* Ti<sub>5</sub>Ga<sub>2</sub>C<sub>3</sub> [R-3m, #166]: r²SCAN average QTAIM charge of Ti 1.58 e, average QTAIM charge of Ga -0.95 e, average QTAIM charge of C -2.00 e
* NaLiCeSe<sub>3</sub> [P2<sub>1</sub>/m, #11]: r²SCAN+rVV10 average QTAIM charge of Na 0.85 e, average QTAIM charge of Li 0.90 e, average QTAIM charge of Ce 1.84 e, average QTAIM charge of Se -1.20 e
* CaTlH [P4/nmm]: r²SCAN average QTAIM charge of Ca 1.41 e, average QTAIM charge of Tl -0.62 e, average QTAIM charge of H -0.79 e
* BiP3O9 [P21/c]: r²SCAN average QTAIM charge of Bi 2.26 e, average QTAIM charge of P 3.89 e, average QTAIM charge of O -1.55 e
* As<sub>2</sub>Se<sub>5</sub> (diarsenic pentaselenide) [Fdd2, #43]: r²SCAN+rVV10 average QTAIM charge of As 0.54 e, average QTAIM charge of Se -0.21 e
* yttrium rhodium gold telluride Y6Rh2AuTe3 [C2/m]: r²SCAN+rVV10 average QTAIM charge of Y 1.70 e, average QTAIM charge of Rh -2.17 e, average QTAIM charge of Au -1.72 e, average QTAIM charge of Te -1.39 e
* SrCuRuO<sub>5</sub> [C2/c, #15]: r²SCAN+U average QTAIM charge of Sr 1.66 e, average QTAIM charge of Cu 1.18 e, average QTAIM charge of Ru 2.27 e, average QTAIM charge of O -1.02 e
* Pt<sub>5</sub>TlAs [P4/mmm, #123]: r²SCAN average QTAIM charge of Pt -0.24 e, average QTAIM charge of Tl 0.74 e, average QTAIM charge of As 0.48 e
* Li<sub>2</sub>AgP<sub>2</sub>O<sub>7</sub> [C2/c, #15]: r²SCAN average QTAIM charge of Li 0.91 e, average QTAIM charge of Ag 1.09 e, average QTAIM charge of P 3.87 e, average QTAIM charge of O -1.52 e
* Ca<sub>2</sub>IrPdSn<sub>4</sub> [Amm2, #38]: r²SCAN average QTAIM charge of Ca 1.38 e, average QTAIM charge of Ir -1.53 e, average QTAIM charge of Pd -1.08 e, average QTAIM charge of Sn -0.04 e
* NiAuIn<sub>4</sub> [P4/mmm, #123]: r²SCAN average QTAIM charge of Ni -0.61 e, average QTAIM charge of Au -1.09 e, average QTAIM charge of In 0.43 e
* Ba<sub>2</sub>BN<sub>2</sub>H [Pnma, #62]: r²SCAN average QTAIM charge of Ba 1.49 e, average QTAIM charge of B 2.06 e, average QTAIM charge of N -2.15 e, average QTAIM charge of H -0.73 e
* MgCrTi(PO<sub>4</sub>)<sub>3</sub> [R3c, #161]: r²SCAN+U average QTAIM charge of Mg 1.80 e, average QTAIM charge of Cr 2.01 e, average QTAIM charge of Ti 2.48 e, average QTAIM charge of P 3.91 e, average QTAIM charge of O -1.50 e
* Sr<sub>2</sub>ScO<sub>4</sub> [I4/mmm, #139]: r²SCAN average QTAIM charge of Sr 1.60 e, average QTAIM charge of Sc 2.05 e, average QTAIM charge of O -1.31 e
* C<sub>28</sub>H<sub>28</sub>N<sub>2</sub>O<sub>8</sub> [P-1, #2]: r²SCAN+rVV10 average QTAIM charge of C 0.33 e, average QTAIM charge of H 0.12 e, average QTAIM charge of O -1.23 e, average QTAIM charge of N -1.31 e
* Cs2Cr2O7 [P-1]: r²SCAN average QTAIM charge of Cs 0.92 e, average QTAIM charge of Cr 2.17 e, average QTAIM charge of O -0.88 e